Computed values

* amorphous In-Ga mixed oxide with a molar In-to-Ga ratio of 1:2, Ga atom (bonded to 4 O at 1.80 to 1.86 Å), non-defective cell, melt-quench realization 1: HSE06 on r2SCAN geometries (remark: such values missed their lab check; a learned potential made the glass) quadrupole coupling C_Q of ⁷¹Ga 20.2 MHz
* a (001) superlattice of rutile TiO2 and SiO2, 3 and 3 cation planes in turn, stress-free, space group Amm2, the ideal rutile cell's axes a ≤ b: PBEsol on r2SCAN+rVV10 geometries (remark: not checked against measurements) mean Born effective charge of O along a -2.41 e, mean Born effective charge of O along b -2.41 e, mean Born effective charge of O along c -2.71 e
* reaction Ru(EtCp)(dmpd)* → Ru(CH3C(CH2)CHC(CH2)CH2)(EtCp)* + H* on Ru(10-15), dmpd: 2,4-dimethylpentadienyl: harmonic transition-state theory on optB88-vdW//rev-vdW-DF2 (remark: the same calculation in rev-vdW-DF2 missed its lab check on barriers; the barrier may be far too high, as the path may not begin at the reactant's lowest pose) log10 of the forward rate constant in s⁻¹ (200 °C) 1.3, log10 of the forward rate constant in s⁻¹ (300 °C) 3.3, log10 of the forward rate constant in s⁻¹ (400 °C) 4.8, log10 of the backward rate constant in s⁻¹ (300 °C, per site at unit coverages) -8.7, log10 of the reaction probability per collision from the gas (300 °C) 0.0
* *HCN → *CN + *H on the Si/Ti-terminated Ti5Si3(0001) facet: harmonic transition-state theory on RPBE//rev-vdW-DF2 (remark: its magnetic state may differ from rev-vdW-DF2's; the program warned about an electronic state) log10 of the forward rate constant in s⁻¹ (200 °C) -4.1, log10 of the forward rate constant in s⁻¹ (300 °C) -1.0, log10 of the forward rate constant in s⁻¹ (400 °C) 1.2
* (31-40)-plane 180° domain wall of wz-GaN, IDB*-type boundary kinked every 3½ cells, advancing by displacement of its kinks, biaxially strained by +3% in the plane normal to the polar axis: r2SCAN+rVV10 mean bond length of Ga (inside a domain) 1.974 Å, mean bond length of Ga (at the wall) 1.971 Å, mean bond length of Ga (at the moving wall's transition state) 1.977 Å
* gaseous Co(EtCp)2, name: bis(ethylcyclopentadienyl)cobalt: ωB97X-D3(BJ) Hirshfeld charge on the Co atom 0.11 e, Hirshfeld charge on each ethylcyclopentadienyl ligand -0.06 e, Hirshfeld spin population on the Co atom 0.86, Hirshfeld spin population on each ethylcyclopentadienyl ligand 0.07
* amorphous In-Zn mixed oxide with a molar In-to-Zn ratio of 5:1, Zn atom (bonded to 5 O at 1.98 to 2.35 Å), non-defective cell, melt-quench realization 1: HSE06 on r2SCAN geometries (remark: such values missed their lab check; a learned potential made the glass) quadrupole coupling C_Q of ⁶⁷Zn -16.8 MHz
* amorphous InGaZnO4, Zn atom (bonded to 4 O at 1.93 to 1.96 Å), defect-free, quenched sample 5: r2SCAN with semicore states (remark: such values missed their lab check; a learned potential made the glass) quadrupole coupling C_Q of ⁶⁷Zn -13.3 MHz
* gas-phase reaction Al(CH3O)Cl2 → Al(HCHO)Cl + HCl: RPBE//PBE0-D3(BJ) (remark: not checked against measurements) reaction enthalpy at 298 K 335.8 kJ/mol
* amorphous In-Zn oxide (In:Zn = 1:3), Zn atom (bonded to 4 O; 3.23 Å from the defect) at interstitial H (charge -1; as a hydroxyl; nearest metals Zn at 2.3 Å, Zn at 2.4 Å, In at 2.7 Å, Zn at 2.7 Å and Zn at 2.8 Å): LAK on r2SCAN geometries (remark: such values missed their lab check; a learned potential made the glass; it may ionize in a larger cell; metals trap two of the electrons, and in HSE06 such forms are almost never as stable as charge +1) quadrupole coupling C_Q of ⁶⁷Zn 18.5 MHz
* Al0.75Sc0.25N constrained to the flat-layered hexagonal structure and containing 6.25% Ca on a cation basis plus compensating V_N on 2.08% of the N sublattice, σ = 0, single SQS configuration, Al33Sc12Ca3N47: r2SCAN+rVV10 effective coordination number of N 4.3, mean bond length of N 2.000 Å
* Pt(acac)2* on the Pt(111) surface, acac: acetylacetonate: detailed balance with unit sticking on r2SCAN+rVV10//rev-vdW-DF2 (remark: the same calculation in rev-vdW-DF2 missed its lab check on binding energies) log10 of the desorption rate constant in s⁻¹ (200 °C) -13.3, log10 of the desorption rate constant in s⁻¹ (300 °C) -7.4, log10 of the desorption rate constant in s⁻¹ (400 °C) -3.3
* product complex for the gas-phase ligand-exchange reaction RuOF4 + AlCl3 → RuOClF3 + AlCl2F, S = 0: PBE0-D3(BJ)//ωB97X-D3(BJ) (remark: not checked against measurements) enthalpy at 298 K relative to the separated reactants -156.5 kJ/mol
* fluorinated anatase TiO2(101) carrying 10.3 F/nm², reaction Ti* + 4 F* + 2 CH4(g) → Ti vacancy + TiF2(CH3)2(g) + 2 HF(g) at a top Ti atom (originally bonded to 4 O and 2 F), 1.16 nm² surface cell: rev-vdW-DF2//r2SCAN+rVV10 (remark: r2SCAN+rVV10 missed its lab check on which materials etch) overall reaction energy per atom removed 7.19 eV
* gaseous MoCl2(NCMe)2, name: bis(acetonitrile)dichloromolybdenum: B2GP-PLYP-D3(BJ)//ωB97X-D3(BJ) (remark: not checked against measurements) vertical ionization energy 6.62 eV, adiabatic ionization energy 6.14 eV
* pristine NiAl(110), O atom (bonded to N, and to Al of the surface) of intact adsorbed NO, adsorption density 1.08 nm⁻²: PBEsol ΔSCF on r2SCAN+rVV10 geometries (remark: not checked against measurements) core-level O 1s binding-energy shift (relative to O bonded to 2 H in gaseous H2O, after adding the adsorbate-free surface's work function) -4.27 eV
* electron-induced loss of a singly charged fluorine cation from gas-phase GaH2F leaving neutral GaH2 and 2 free electrons: CCSD(T)//ωB97X-D3(BJ) (remark: not checked against measurements) thermochemical threshold energy at 0 K 23.07 eV
* an isolated pair of neutral Si and Ar atoms, lowest electronic state found, positive if the Ar end is positive: scalar-relativistic r2SCAN dipole moment (1.6 Å apart) 4.47 D, dipole moment (1.8 Å apart) 3.98 D, dipole moment (2 Å apart) 3.34 D, dipole moment (2.2 Å apart) 2.68 D, dipole moment (2.4 Å apart) 2.06 D, dipole moment (2.6 Å apart) 1.51 D
* two H at a single O vacancy site in amorphous In Ga Zn oxide with In, Ga and Zn in the atomic ratio 1:1:4, Fermi level at the conduction-band minimum, relative to ½O2 and ½H2: HSE06 hybrid DFT (remark: a learned potential made the glass; not checked against measurements) standard deviation over sites of the formation energy (charge +2) 0.33 eV, standard deviation over sites of the formation energy (charge 0) 0.42 eV
* bare (111) face of copper, full inhibitor layer of 1,2-ethanedithiol (bound by ethanedithiol → C2H5S2* + ½ H2), 6.1 molecules per nm² in a 1.48 nm² surface cell: r2SCAN+rVV10 (remark: this method missed its lab check on layers' densities and losses) mean reaction energy per molecule -1.55 eV, reaction energy of putting back the most weakly held molecule -1.80 eV
* Mn substituting for Cu at the coincidence interface of Al-terminated θ-CuAl2(001) with O-terminated α-quartz SiO2(0001), substituting for Cu 2.2 Å from the interface plane, one solute atom per 1.08 nm², matched at 3:5 surface cells, rotated by 15°, SiO2 strained by 3.5% and -0.4%: r2SCAN meta-GGA (remark: not checked against measurements; an idealized interface, with no sites tried inside the SiO2; the partner has distorted) segregation energy from a substitutional site in bulk CuAl2 (negative if bound) 0.03 eV
* atomic Si adsorbed on Si-terminated HfSi(210) (axes b < c < a): rev-vdW-DF2 (remark: this method missed its lab check) formation energy (against SiH4(g) and H2(g)) -0.09 eV
* clean Si(001)-2×1, with one C atom in the nearest like top site that isn't bonded to the site, reaction AsH3(g) → AsH2* + H* (dissociative adsorption) at the two atoms of one dimer (bare Si and bare Si), 2.36 nm² cell: r2SCAN+rVV10 (remark: not checked against measurements) adsorption energy before reaction (negative if bound) -0.98 eV, reaction energy (from the separated reactants to the product) -2.54 eV
* a-MoO3 surface (4.1 OH nm⁻²) representing the native oxide of molybdenum, reaction MoCl5 → MoCl4* + Cl* at a full inhibitor layer of 3-hexyne (bound by hexyne + H* → C6H11*; 2.7 per nm²), less one molecule per cell,, supercell area 1.46 nm², p_gas = 10 Pa: transition-state theory on r2SCAN+rVV10 (remark: not checked against measurements; a product has no bond to the surface, and might desorb; one patch of a glass that a learned potential made; the product can fall back, so it assumes a further step that takes 1 s; the top may be a constrained point on the way into the layer; with estimated vibrations) log10 of the net rate per site in s⁻¹, ignoring competing reactions (250 °C) -0.5, log10 of the net rate per site in s⁻¹, ignoring competing reactions (400 °C) -3.7, log10 of the net rate per site in s⁻¹, ignoring competing reactions (550 °C) -5.8
* HfSiO4 [I41/amd], interstitial H, net spin 1 μB at charge 0 and 0 μB at charge -1: HISS (remark: one charge is never the lowest (negative U); such values missed their lab check) relaxation energy (charge 0, from the geometry of charge -1) 2.27 eV, relaxation energy (charge -1, from the geometry of charge 0) 2.89 eV
* aq. reaction producing Si(OH)4 + SiH4 from H2O + Si(OH)3(SiH3), 1 M in pure H2O, no dissociation, no explicit solvent waters: r2SCAN-D4/SMD//B3LYP-D4 (remark: checked against only a few measurements) Gibbs energy of reaction at 25 °C -124.5 kJ/mol
* free-standing HfO2 slab (parent phase: polar orthorhombic Pca21, orientation: (001), cation layers: 6), polar axis [001], 2 HCl added to each side of the 26 Å² surface cell, positive and negative refer to the as-cut polarization: r2SCAN+rVV10 (remark: not checked against measurements; the film left that phase as it relaxed, and what it became depends on the search) mean bond length of Cl bound to 1 cation (at the polarization's negative face) 2.40 Å, mean Bader charge of Cl bound to 1 cation (at the polarization's negative face) -0.64 e, mean bond length of O bound to 4 cations (at the polarization's negative face) 2.16 Å, mean Bader charge of O bound to 4 cations (at the polarization's negative face) -1.33 e, mean bond length of OH bound to 2 cations (at the polarization's negative face) 2.14 Å, mean Bader charge of OH bound to 2 cations (at the polarization's negative face) -0.67 e
* the gas-phase dissociative electron attachment e⁻ + BaF → Ba + F⁻: r2SCAN-D4//ωB97X-D3(BJ) (remark: not checked against measurements) thermochemical threshold energy at 0 K 3.07 eV
* otherwise Cl-covered Si(001)-2×1, reaction SiCl2(g) → SiCl2* (addition to dangling bonds; the Si atom bridges the two sites) at the two atoms of one dimer (bare Si and bare Si), 2.36 nm² cell: rev-vdW-DF2//r2SCAN+rVV10 (remark: not checked against measurements) reaction energy (from the separated reactants to the product) -2.15 eV
* the gas-phase reaction SiI(OMe)3 → Si(OMe)3 + I: a collision-limit estimate on CCSD(T)//PBE0-D3(BJ) (remark: not checked against measurements) log10 of an upper bound on the high-pressure rate constant in s⁻¹ (200 °C) -21.3, log10 of an upper bound on the high-pressure rate constant in s⁻¹ (300 °C) -14.6, log10 of an upper bound on the high-pressure rate constant in s⁻¹ (400 °C) -9.9
* *CH3C(CH2)CH3 → *CH3C(CH2)CH2 + *H on the Al/Rh-terminated RhAl(110) facet: r2SCAN+rVV10//rev-vdW-DF2 (remark: the same calculation in rev-vdW-DF2 missed its lab check) activation barrier from the adsorbed reactant 0.72 eV, energy of the transition state relative to the gas-phase reactant -0.38 eV
* HfO2 on (001) germanium, Hf atom (bonded to 7 O at 2.03 to 2.20 Å; 5.4 Å into the amorphous HfO2 from the interface) in a stack: r2SCAN ΔSCF on HSE06 geometries (remark: atoms' shifts narrowly missed their lab check; one small model of the interface; the frozen core made Hf's shifts 21% too large in test molecules) core-level Hf 4f binding-energy shift (relative to the mean line inside the amorphous HfO2) -0.33 eV